Computed values

TiGe<sub>2</sub>, film, in (001) orientation,, about 11 Å thick, with Mo for the outermost Ti by PBEsol => mean distance to the closest neighbouring atom 2.579 Å, separation of the outermost nuclei along the surface normal 9.048 Å, nearest-neighbour separation between a substitutional atom and the host film 2.468 Å
tetragonal Hf<sub>2</sub>Pd(100) surface in I4/mmm, 9.8 Å film by PBEsol => mean distance to the closest neighbouring atom 2.773 Å, slab thickness d between the centres of the outermost atoms 7.934 Å, separation of the closest pair of atoms 2.732 Å
Ti<sub>3</sub>WTe<sub>6</sub>S<sub>2</sub>, nanosheet by PBEsol => mean distance to the closest neighbouring atom 2.552 Å, separation of the outermost nuclei along the surface normal 3.821 Å, unit cell dimension a 6.905 Å, length of lattice vector b 12.19 Å, average bond length from W to its 6 closest atoms 2.675 Å, average bond length from Ti to its 6 closest atoms 2.670 Å
orthorhombic ordered CrAs<sub>0.5</sub>Sb<sub>0.5</sub>(100) surface in Pmn2<sub>1</sub>, 7.3 Å film by PBEsol => mean distance to the closest neighbouring atom 2.494 Å, slab thickness d between the centres of the outermost atoms 6.301 Å, separation of the closest pair of atoms 2.448 Å
tetragonal VNbO<sub>4</sub>(100) surface in I-4m2, 3.9 Å film by PBEsol => mean distance to the closest neighbouring atom 1.862 Å, slab thickness d between the centres of the outermost atoms 2.491 Å, separation of the closest pair of atoms 1.802 Å
trigonal Ru<sub>2</sub>PtNi(11-20) surface in P3m1, 8.1 Å film by PBEsol => mean distance to the closest neighbouring atom 2.491 Å, slab thickness d between the centres of the outermost atoms 6.745 Å, separation of the closest pair of atoms 2.386 Å
Ta2W2Mo3 in C2/m, (110) surface, 13.1 Å film by r2SCAN => mean distance to the closest neighbouring atom 2.677 Å, slab thickness d between the centres of the outermost atoms 12.07 Å, separation of the closest pair of atoms 2.582 Å
PdNiSi2 in P21/m, (010) surface, 10.2 Å film by PBEsol => mean distance to the closest neighbouring atom 2.291 Å, slab thickness d between the centres of the outermost atoms 8.331 Å, separation of the closest pair of atoms 2.204 Å
orthorhombic ordered Ta<sub>0.5</sub>Nb<sub>0.5</sub>As<sub>0.5</sub>P<sub>0.5</sub>(010) surface in Imm2, 10.2 Å film by PBEsol => mean distance to the closest neighbouring atom 2.512 Å, slab thickness d between the centres of the outermost atoms 8.824 Å, separation of the closest pair of atoms 2.458 Å
tetragonal ordered Si<sub>1.5</sub>Ge<sub>0.5</sub>C(100) surface in I-4m2, 6.6 Å film by PBE => mean distance to the closest neighbouring atom 1.944 Å, slab thickness d between the centres of the outermost atoms 5.722 Å, separation of the closest pair of atoms 1.826 Å
monoclinic ordered Mg<sub>0.25</sub>Cd<sub>0.75</sub>S<sub>0.5</sub>Se<sub>0.5</sub>(010) surface in Cm, 10.5 Å film by PBEsol => mean distance to the closest neighbouring atom 2.491 Å, slab thickness d between the centres of the outermost atoms 9.010 Å, separation of the closest pair of atoms 2.387 Å
CdSiAs<sub>2</sub>, film, in (11-20) orientation,, about 8 Å thick (on the ordered crystal's own axes), with Sb for the outermost As by PBE => mean distance to the closest neighbouring atom 2.449 Å, separation of the outermost nuclei along the surface normal 8.084 Å, nearest-neighbour separation between a substitutional atom and the host film 2.502 Å
GaAlO3 in Cc, (010) surface, 5.6 Å film by r2SCAN => mean distance to the closest neighbouring atom 1.714 Å, slab thickness d between the centres of the outermost atoms 4.236 Å, separation of the closest pair of atoms 1.676 Å
orthorhombic ordered CdSe<sub>0.6</sub>Te<sub>0.4</sub>(100) surface in Imm2, 4.5 Å film by PBE => mean distance to the closest neighbouring atom 2.638 Å, slab thickness d between the centres of the outermost atoms 3.020 Å, separation of the closest pair of atoms 2.594 Å
monoclinic Na<sub>2</sub>Au<sub>2</sub>PbGe(010) surface in Cm, 4.6 Å film by PBE => mean distance to the closest neighbouring atom 2.715 Å, slab thickness d between the centres of the outermost atoms 3.345 Å, separation of the closest pair of atoms 2.493 Å
tetragonal Mn<sub>2</sub>B(101) surface in I4/mcm, 4.8 Å film by PBE (remark: doubtful) => mean distance to the closest neighbouring atom 2.072 Å, slab thickness d between the centres of the outermost atoms 3.444 Å, separation of the closest pair of atoms 2.005 Å
orthorhombic HfMoSi(010) surface in Pnma, 5.2 Å film by PBEsol => mean distance to the closest neighbouring atom 2.566 Å, slab thickness d between the centres of the outermost atoms 3.774 Å, separation of the closest pair of atoms 2.479 Å
orthorhombic RuS<sub>2</sub>(001) surface in Pnnm, 9.0 Å film by r2SCAN => mean distance to the closest neighbouring atom 2.218 Å, slab thickness d between the centres of the outermost atoms 7.238 Å, separation of the closest pair of atoms 2.148 Å
TiAu<sub>2</sub>, film, in (001) orientation,, about 13 Å thick, with Pd for the outermost Au by PBEsol => mean distance to the closest neighbouring atom 2.710 Å, separation of the outermost nuclei along the surface normal 10.96 Å, nearest-neighbour separation between a substitutional atom and the host film 2.658 Å
orthorhombic IrNiGe<sub>2</sub>(100) surface in Pmn2<sub>1</sub>, 3.6 Å film by PBEsol => mean distance to the closest neighbouring atom 2.387 Å, slab thickness d between the centres of the outermost atoms 2.562 Å, separation of the closest pair of atoms 2.387 Å
tetragonal GaIn<sub>2</sub>NAs<sub>2</sub>(100) surface in I-4m2, 4.0 Å film by PBE => mean distance to the closest neighbouring atom 2.277 Å, slab thickness d between the centres of the outermost atoms 4.087 Å, separation of the closest pair of atoms 2.077 Å
Ga5P4As in R3m, (11-20) surface, 7.9 Å film by PBE => mean distance to the closest neighbouring atom 2.370 Å, slab thickness d between the centres of the outermost atoms 6.696 Å, separation of the closest pair of atoms 2.345 Å
(001) monoclinic NiCdSb4 surface in P2_1/c, t_film = 13.3 Å by PBE => mean distance to the closest neighbouring atom 2.667 Å, slab thickness d between the centres of the outermost atoms 10.65 Å, separation of the closest pair of atoms 2.551 Å
orthorhombic ordered Ga<sub>0.6</sub>Al<sub>0.4</sub>P<sub>0.4</sub>As<sub>0.6</sub>(100) surface in Imm2, 6.0 Å film by PBE => mean distance to the closest neighbouring atom 2.403 Å, slab thickness d between the centres of the outermost atoms 4.512 Å, separation of the closest pair of atoms 2.341 Å